Calculated properties

According to HSE06 on r2SCAN geometries, an O atom (bonded to 1 Ga and 3 Zn; 3.33 Å from the defect) at an O vacancy holding two H (charge +2; as one H on metal and a hydroxyl; the missing O was bonded to 2 Ga and 1 Zn; nearest metals Ga at 1.8 Å, Ga at 1.9 Å, Zn at 2.1 Å, Ga at 2.5 Å and Ga at 3.7 Å) in amorphous mixed oxide of indium, gallium and zinc in the atomic proportions 2:1:1 (remark: such values missed their lab check; a learned potential made the glass) has a ¹⁷O quadrupole coupling constant (C_Q) of 2.68 MHz.